Calculated properties

Crystal	Symmetry	Case	Theory	HSE06 hole effective mass along the lightest direction [m_e]	Largest eigenvalue of the HSE06 hole effective mass tensor [m_e]	Assured valence-band density of states effective mass at the HSE06 level [m_e]	p-type Fermi surface complexity factor calculated with the HSE06 hybrid functional	Assured p-type complexity factor at the HSE06 level	min[E_VB1(k) − E_VB2(k)] for the top two valence bands near the VBM (HSE06) [eV]
AgZnBeAlTe4	Pc	carriers: holes	hybrid DFT (HSE06)	0.36	1.04	0.48	0.9	0.9	0.06